First-principles data

Q: What does DFT (r2SCAN) give for Sc2CrRh5B2 [P4/mbm]?
A: The average QTAIM atomic volume of Sc is 9.9 Å^3, the average QTAIM atomic volume of Cr is 11.1 Å^3, the average QTAIM atomic volume of Rh is 17.5 Å^3 and the average QTAIM atomic volume of B is 7.4 Å^3.

Task: estimate the DFT (r2SCAN) result for Mg₆Ni [No. 2].
Answer: elastic tensor component C44 36.2 GPa, elastic tensor component C55 41.3 GPa, elastic tensor component C66 34.0 GPa, elastic tensor component C14 -0.4 GPa, elastic tensor component C15 11.4 GPa and elastic tensor component C16 19.3 GPa

Task: estimate the DFT (r2SCAN) result for Ba₆RhAu₂ [No. 14].
Answer: average QTAIM atomic volume of Ba 41.8 Å^3, average QTAIM atomic volume of Rh 39.9 Å^3 and average QTAIM atomic volume of Au 50.5 Å^3

Task: estimate the DFT (r2SCAN) result for Ni₄Zn₃Ga [No. 51].
Answer: Vzz(Ga) -2.19 ×10²¹ V/m², asymmetry parameter of the electric field gradient at Ga 0.20, Ga quadrupolar coupling magnitude 9.05 MHz and max. NQR freq. (Ga) 4.56 MHz

Task: estimate the DFT (r2SCAN) result for Zr₅Ga₂C₃ [No. 166].
Answer: bare intraband plasma frequency ħω_p 3.73 eV, lowest unscreened intraband plasma energy over electric-field directions 1.70 eV, lowest plasmon excitation energy 17.30 eV, percentage of solar radiation absorbed by an opaque slab 49 %, visible light transmittance of a 10 nm film 28 % and energy width ΔE of the hyperbolic window 0.00 eV

Q: What does r2SCAN+rVV10 give for Lu₆MoSb₂ [No. 189]?
A: The Lu 5d PDOS per atom integrated over occupied states is 2.1, the centroid of the occupied Lu 5d PDOS (EF = 0) is -1.87 eV, the Lu 4f PDOS per atom integrated over occupied states is 14, the centroid of the occupied Lu 4f PDOS (EF = 0) is -4.95 eV, the Mo 4d PDOS per atom integrated over occupied states is 5.5 and the centroid of the occupied Mo 4d PDOS (EF = 0) is -1.42 eV.

Task: estimate the DFT (r2SCAN) result for Sc3Ti [Imm2].
Answer: bulk elastic modulus 63 GPa

Task: estimate the DFT (r2SCAN) result for TbZnB₅O₁₀ [No. 14].
Answer: b-axis hole effective mass 4.8 m_0, hole mass 16° off the ab-plane normal 13 m_0 and effective mass of holes at 16° to the a-axis 26 m_0

Q: What does DFT (r2SCAN) give for Pt3Cu4Au [I4/mmm]?
A: The reflectance at 450 nm is 57 %, the reflectance at 550 nm is 58 %, the reflectance at 633 nm is 63 % and the reflectance at 650 nm is 65 %.

Q: What does DFT (r2SCAN) give for monoclinic CaGa₂O₄?
A: The bulk elastic modulus is 84 GPa.

Q: What does hybrid DFT (HSE06) give for PdIBr [No. 14]?
A: The computed E_gap is 1.61 eV.

Q: What does r2SCAN+rVV10 give for Sr2BiF [Cmce]?
A: The convex hull distance ΔE_hull is 99 meV per atom, the cohesive energy Ec is 4.06 eV/atom, the calculated density is 5.49 g/cm^3 and the formation enthalpy with spin-orbit coupling is -2.211 eV/atom.